cubic LaAlO3 (space group Pm-3m), (110) surface by the study of adsorption in HSE06+D4 (starting from r2SCAN's structures) => energy of adsorption of NH3 from the D4-corrected HSE06 hybrid functional -1.27 eV